Simulation summary

Within rVV10, C12H4P2Se2 (P-1, triclinic) (remark: doubtful) is found to have an electron effective mass of 1.46 m_e.
ordered Ba0.5Sr0.5TiO3 (R3m, rhombohedral) was studied in DFT-r2SCAN, where its electron effective mass equals 0.82 m_e.
C10H8As3O6Nb (C2, monoclinic) was studied in DFT-PBEsol, where its electron effective mass equals 0.99 m_e.
Within HSE12s, LaHfBiO6 (P312) is found to have an electron effective mass of 0.60 m_e.
ordered Zr0.5Ti0.5O2 (P-42_1m, tetragonal) was studied in DFT (LDA) (remark: doubtful), where its electron effective mass equals 1.12 m_e.
Within rSCAN, HfSnPt2S8 (P2/m) is found to have an electron effective mass of 0.48 m_e.
Within vdW-DF-cx, MnZn3Te2Se2 (Cmm2, orthorhombic) (remark: not the ground state; doubtful) is found to have an electron effective mass of 0.99 m_e.
CaZnAsI (R-3m, rhombohedral) ([1-100], [0001] shear strain component = +3.6%) was studied in r²SCAN+D3(BJ), where its electron effective mass equals 0.15 m_e.
ordered Mg0.5Cd0.5TlF3 (P4/mmm, tetragonal) (pressure: 12 GPa) was studied in GLLB-SC, where its electron effective mass equals 0.49 m_e.
C22H18O2 (P-1, triclinic) (pressure: 0.5 GPa) was studied in PBEsol+D3(BJ) (remark: doubtful), where its electron effective mass equals 8.70 m_e.
fergusonite LuTaO4 (C2/c, monoclinic) (ε_biax = +0.5% in the (001) plane) was studied in DFT-r2SCAN (remark: doubtful), where its electron effective mass equals 1.49 m_e.
Tl2NbO3F (I4mm, tetragonal) (-1.5% uniaxial strain parallel to [100]) was studied in LAK (remark: doubtful), where its electron effective mass equals 0.51 m_e.
Within r²SCAN+rVV10, H8Mn3P2O12 (P2_1/c, monoclinic) (remark: not the ground state) is found to have an electron effective mass of 0.45 m_e.
Li2YAsO4 (P2/m, monoclinic) was studied in SCAN+rVV10 (remark: doubtful), where its electron effective mass equals 0.58 m_e.
Within DFT-HSE06, cubic Pb2ScTaO6 (Fm-3m) is found to have an electron effective mass of 0.28 m_e.
Within BLYP, corundum-type In2O3 ([1-100], [11-20] shear strain component = +2.25%) is found to have an electron effective mass of 0.10 m_e. In the lab, unstrained In2O3 (Ia-3) shows an electron mass of 0.3 m_e (crystalline).
CsGeBiI6 (P312, trigonal) was studied in DFT-PBEsol, where its electron effective mass equals 0.53 m_e.
ordered Cd0.125Mg0.375Zn0.5Se (P3m1, trigonal) was studied in DFT-r2SCAN, where its electron effective mass equals 0.16 m_e.
Within DFT-r2SCAN, Ag2SiO3 (P212121) (+0.8% uniaxial strain along [010]) is found to have an electron effective mass of 0.50 m_e.
C16H10ZnN4O2 (P-1, triclinic) (pressure: 6 GPa) was studied in N12 (remark: doubtful), where its electron effective mass equals 5.00 m_e.
AgZnNbO4 (I-4, tetragonal) (ε_biax = -1.5% in the (001) plane) was studied in SG4, where its electron effective mass equals 0.61 m_e.
Within DFT-HSE06, Cs3MoO3H3 (R3) (+2% uniaxial strain along [1-100], other dimensions held) is found to have an electron effective mass of 1.00 m_e.
pyrite PtN2 (ε_biax = -0.8% in the (001) plane) was studied in DFT-r2SCAN (remark: doubtful), where its electron effective mass equals 0.62 m_e.
C13H6F3I2N (P2_12_12_1, orthorhombic) (pressure: 2 GPa) was studied in rVV10, where its electron effective mass equals 3.62 m_e.